First-principles data

PET-OMat-S (machine-learned potential) gives ZrS (P4/nmm) (+6.75% shear, axes [100] and [001]) a strain energy of 3.768 meV/atom and a σ_shear of 1.345 GPa. EAM (force field) predicts that Pt (Fm-3m) (-1.5% biaxial strain in the (001) plane) has a strain energy of 2.068 meV/atom and an avg. in-plane stress (+ = tension) of -1.557 GPa. r²SCAN gives rock-salt LaSb (Fm-3m) ((001)-plane biaxial strain: -3%) a strain energy of 32.04 meV/atom and an avg. in-plane stress (+ = tension) of -5.231 GPa. GGA-PBEsol predicts that rhombohedral perovskite KNbO3 (+1% axial strain along [0001] at fixed cross-section) has a strain energy of 0.757 meV/atom and a σ (uniaxial, tension positive) of 2.278 GPa. PET-MAD-S 1.6 (machine-learned potential) gives hexagonal Na3P (P63/mmc) (-2% biaxial strain in the (0001) plane) a strain energy of 4.603 meV/atom and an avg. in-plane stress (+ = tension) of -1.680 GPa. PET-OMat-S (machine-learned potential) gives Zn2STe (P-4m2) ((001)-plane biaxial strain: +3.6%) a strain energy of 13.65 meV/atom and an avg. in-plane stress (+ = tension) of 2.331 GPa. GGA-PBEsol predicts that B2AsSb (P-4m2) ((001)-plane biaxial strain: -2.25%) has a strain energy of 13.36 meV/atom and an avg. in-plane stress (+ = tension) of -6.208 GPa. rigid-ion Morse (force field) predicts that cassiterite (SnO2) (-1.5% (001) biaxial strain, out-of-plane dimension fixed) has a strain energy of 8.543 meV/atom and an avg. in-plane stress (+ = tension) of -7.940 GPa. PET-OMAD-S (machine-learned potential) gives MgO (Fm-3m) (uniaxial [001] strain of -1.6%) a strain energy of 1.998 meV/atom and a σ (uniaxial, tension positive) of -4.394 GPa. BLYP predicts that Hf2Ge (I4/mcm) (+2.4% biaxial strain in the (001) plane, other dimensions held) has a strain energy of 20.29 meV/atom and an avg. in-plane stress (+ = tension) of 6.340 GPa. MACE-MPA-0 (machine-learned potential) gives α-GeTe ((0001)-plane biaxial strain: -0.8%) a strain energy of 0.765 meV/atom and an avg. in-plane stress (+ = tension) of -0.532 GPa. GFN1-xTB (tight binding) predicts that SnSi5 (I-4m2) ((001)-plane biaxial strain: -3%) has a strain energy of 15.84 meV/atom and an avg. in-plane stress (+ = tension) of -3.702 GPa. r²SCAN+D3(BJ) gives 1T-SnSSe ((0001)-plane biaxial strain: +2%) a strain energy of 8.167 meV/atom and an avg. in-plane stress (+ = tension) of 2.675 GPa. rVV10 predicts that half-Heusler TiCoSb ((001)-plane biaxial strain: +1.2%) has a strain energy of 3.789 meV/atom and an avg. in-plane stress (+ = tension) of 3.214 GPa. r²SCAN+D3(BJ) predicts that zinc-blende AlAs (F-43m) ((110)-plane biaxial strain: +0.75%) has a strain energy of 1.275 meV/atom and an avg. in-plane stress (+ = tension) of 1.236 GPa. PET-OMat-S (machine-learned potential) gives Y2C (R-3m) (uniaxial [0001] strain of +3%) a strain energy of 4.704 meV/atom and a σ (uniaxial, tension positive) of 2.162 GPa. WC gives antifluorite Li2O (+0.75% shear, axes [001] and [110]) a strain energy of 0.073 meV/atom and a σ_shear of 0.379 GPa. PET-OMAD-S (machine-learned potential) gives rock-salt SrSe (Fm-3m) (+2.25% shear, axes [001] and [110]) a strain energy of 0.912 meV/atom and a σ_shear of 0.431 GPa. BKS (force field) gives alpha-quartz SiO2 (P3_121) (+2.4% (0001) biaxial strain, out-of-plane dimension fixed) a strain energy of 4.300 meV/atom and an avg. in-plane stress (+ = tension) of 2.139 GPa. PET-OMat-S (machine-learned potential) gives OsO2 (P4_2/mnm) (-4.5% (110) biaxial strain, out-of-plane dimension fixed) a strain energy of 121.3 meV/atom and an avg. in-plane stress (+ = tension) of -44.26 GPa. PET-MAD-S 1.6 (machine-learned potential) gives zinc-blende CdS (F-43m) ((111)-plane biaxial strain: -2.25%) a strain energy of 7.266 meV/atom and an avg. in-plane stress (+ = tension) of -2.088 GPa. PET-OMAD-S (machine-learned potential) gives zinc-blende BeTe (+2.25% (001) biaxial strain, out-of-plane dimension fixed) a strain energy of 9.052 meV/atom and an avg. in-plane stress (+ = tension) of 2.774 GPa. PET-MAD-S 1.6 (machine-learned potential) gives zinc-blende ZnSe (F-43m) (+0.75% biaxial strain in the (001) plane) a strain energy of 0.706 meV/atom and an avg. in-plane stress (+ = tension) of 0.626 GPa. PET-OMat-S (machine-learned potential) gives Al2BP3 (P3m1) ((0001)-plane biaxial strain: -1.6%) a strain energy of 5.455 meV/atom and an avg. in-plane stress (+ = tension) of -3.128 GPa.